DFT results

Within r²SCAN, Ca9In4 (1 0 1) [I4/m] (d_slab = 9.8 Å) is found to have a surface energy σ of 0.60 J m-2.